Computed values

the vapor-phase conversion of MoF5 and Al(CH3)2Cl into MoClF4 and Al(CH3)2F by exchange of ligands was studied in ωB97X-D3(BJ), where its Mo-Cl distance (new bond in the first product) equals 2.21 Å, its Mo-Cl Mayer bond order (new bond in the first product) equals 1.17, its Hirshfeld charge on the Mo in the first product equals 0.98 e, its Al-F distance (new bond in the second product) equals 1.67 Å, its Al-F Mayer bond order (new bond in the second product) equals 1.06 and its Hirshfeld charge on the Al in the second product equals 0.65 e.
Within DFT (r2SCAN), the Mo_Cu–Cl_Cu defect pair in copper in Fm-3m (supercell with 108 lattice sites) is found to have a Mo-Cl distance (in the most stable configuration found) of 4.56 Å.
the reaction of MoO2Cl2 with SiHCl3 to form MoO2(SiCl3)Cl and HCl in the gas phase was studied in ωB97X-D3(BJ), where its Mo-Cl distance (reacting bond in the first reactant) equals 2.24 Å, its Mo-Cl Mayer bond order (reacting bond in the first reactant) equals 1.00, its Hirshfeld charge on the Mo in the first reactant equals 0.89 e, its H-Si distance (reacting bond in the second reactant) equals 1.47 Å and its H-Si Mayer bond order (reacting bond in the second reactant) equals 0.94.
the transition state of the gas-phase reaction MoOCl4 + Si(CH3)(OSiH3)3 → MoO(CH3)Cl3 + SiCl(OSiH3)3 (singlet path; second reactant: a molecular model of a methyl; surface modeled: a low-k organosilicate) was studied in ωB97X-D3(BJ), where its Mo-Cl distance (breaking bond) equals 2.64 Å, its Mo-Cl Mayer bond order (breaking bond) equals 0.53, its Si-C distance (breaking bond) equals 2.22 Å, its Si-C Mayer bond order (breaking bond) equals 0.43, its Mo-C distance (forming bond) equals 2.22 Å and its Mo-C Mayer bond order (forming bond) equals 0.81.
Within ωB97X-D3(BJ), the MoHCl4···SiCl(CH3)3 product complex formed by gas-phase ligand exchange between MoCl5 and SiH(CH3)3 (multiplicity = 2) is found to have a Mo-Cl distance (bond that the reaction breaks) of 2.72 Å, a Mo-Cl Mayer bond order (bond that the reaction breaks) of 0.39, a Si-H distance (bond that the reaction breaks) of 2.83 Å, a Si-H Mayer bond order (bond that the reaction breaks) of 0.00, a Mo-H distance (bond that the reaction forms) of 1.64 Å and a Mo-H Mayer bond order (bond that the reaction forms) of 0.90.
Within ωB97X-V, the transition state of the gas-phase ligand exchange MoCl5 + SiH2Cl2 → MoHCl4 + SiHCl3 (doublet path) is found to have a Mo-Cl distance (breaking bond) of 2.52 Å, a Mo-Cl Mayer bond order (breaking bond) of 0.64, a Si-H distance (breaking bond) of 1.62 Å, a Si-H Mayer bond order (breaking bond) of 0.45, a Mo-H distance (forming bond) of 1.79 Å and a Mo-H Mayer bond order (forming bond) of 0.47.
Within ωB97X-D3(BJ), the gas-phase reaction MoCl5 + Si(NH2)4 → Mo(NHSi(NH2)3)Cl4 + HCl (second reactant: a molecular model of an amino group; surface modeled: silicon nitride) is found to have a Mo-Cl distance (reacting bond in the first reactant) of 2.28 Å, a Mo-Cl Mayer bond order (reacting bond in the first reactant) of 1.13, a Hirshfeld charge on the Mo in the first reactant of 0.65 e, a H-N distance (reacting bond in the second reactant) of 1.01 Å and a H-N Mayer bond order (reacting bond in the second reactant) of 0.95.
Within PBE0-D3(BJ), gaseous MoO2Cl2 is found to have a Mo-Cl distance (centre to ligand) of 2.246 Å, a Mo-O distance (centre to ligand) of 1.66 Å, an intrinsic atomic orbital charge on the central Mo of 1.57 e and a Bader charge on the central Mo of 2.49 e.
Within ωB97X-D3(BJ), the gas-phase insertion MoO2Cl2 + SiH2 → MoO2(SiH2Cl)Cl (remark: a species has a lower, rearranged form) is found to have a Mo-Cl distance (broken bond, in the product) of 3.63 Å, a Mo-Cl Mayer bond order (broken bond, in the product) of 0.05, a Mo-Si distance (new bond in the product) of 2.54 Å, a Mo-Si Mayer bond order (new bond in the product) of 0.91, a Si-Cl distance (new bond in the product) of 2.06 Å and a Si-Cl Mayer bond order (new bond in the product) of 1.13.
gaseous MoCl3Br2⁻ (triplet, anion of: dibromotrichloromolybdenum) was studied in ωB97X-D3(BJ), where its Mo-Cl distance (center to ligand) equals 2.259 Å, its Mo-Br distance (center to ligand) equals 2.526 Å, its Br-Mo-Br angle equals 180 degrees, its Br-Mo-Cl angle equals 90 degrees and its Cl-Mo-Cl angle equals 120 degrees.
Within ωB97X-D3(BJ), gaseous MoCl(CO) (name: carbonylchloromolybdenum) is found to have a Mo-Cl distance of 2.316 Å, a Mo-C distance of 2.103 Å and a C-Mo-Cl angle of 180 degrees.
Within ωB97X-D3(BJ), the formation of Mo(SiClF2)Cl4 from MoCl5 and SiF2 via gas-phase insertion is found to have a Mo-Cl distance (broken bond, in the product) of 3.03 Å, a Mo-Cl Mayer bond order (broken bond, in the product) of 0.21, a Mo-Si distance (new bond in the product) of 2.48 Å, a Mo-Si Mayer bond order (new bond in the product) of 0.91, a Si-Cl distance (new bond in the product) of 2.04 Å and a Si-Cl Mayer bond order (new bond in the product) of 1.14.
Within ωB97X-D3(BJ), the gas-phase reaction MoO2Cl2 + N2H4 → MoO2(NH2NH)Cl + HCl is found to have a Mo-Cl distance (reacting bond in the first reactant) of 2.24 Å, a Mo-Cl Mayer bond order (reacting bond in the first reactant) of 1.00, a Hirshfeld charge on the Mo in the first reactant of 0.89 e, a H-N distance (reacting bond in the second reactant) of 1.02 Å and a H-N Mayer bond order (reacting bond in the second reactant) of 0.99.
Within ωB97X-D3(BJ), the product complex of the gas-phase reaction MoCl5 + SiH(NH2)3 → MoHCl4 + SiCl(NH2)3 (doublet; second reactant: a molecular model of a hydride on nitride; surface modeled: silicon nitride) is found to have a Mo-Cl distance (bond that the reaction breaks) of 4.13 Å, a Mo-Cl Mayer bond order (bond that the reaction breaks) of 0.00, a Si-H distance (bond that the reaction breaks) of 2.70 Å, a Si-H Mayer bond order (bond that the reaction breaks) of 0.00, a Mo-H distance (bond that the reaction forms) of 1.64 Å and a Mo-H Mayer bond order (bond that the reaction forms) of 0.90.
the gas-phase reaction between MoO2Cl2 and atomic H yielding MoO2Cl and HCl by abstraction was studied in ωB97X-D3(BJ), where its Mo-Cl distance (reacting bond in the first reactant) equals 2.24 Å, its Mo-Cl Mayer bond order (reacting bond in the first reactant) equals 1.00 and its Hirshfeld charge on the Mo in the first reactant equals 0.89 e.
Within ωB97X-D3(BJ), the product complex of the gas-phase ligand exchange MoCl4 + Al(N(CH3)2)3 → Mo(N(CH3)2)Cl3 + Al(N(CH3)2)2Cl (2S+1 = 3) is found to have a Mo-Cl distance (bond that the reaction breaks) of 3.98 Å, a Mo-Cl Mayer bond order (bond that the reaction breaks) of 0.00, a Al-N distance (bond that the reaction breaks) of 1.95 Å, a Al-N Mayer bond order (bond that the reaction breaks) of 0.57, a Mo-N distance (bond that the reaction forms) of 2.06 Å and a Mo-N Mayer bond order (bond that the reaction forms) of 0.75.